Simulation summary

Task: estimate the PET-MAD-S 1.6 (machine-learned potential) result for gallium on the zinc site in Y6RhZn (C2/m) (1 in 4).
Answer: energy of substitution -0.45 eV